DFT results

B2 TiCo [Pm$\bar{3}$m]
functional: r2SCAN+rVV10
net magnetic moment μ: 0.4 μB per atom

Co$_{2}$Al$_{5}$ [P6$_{3}$/mmc]
functional: B3LYP
net magnetic moment μ: 0.0 μB per atom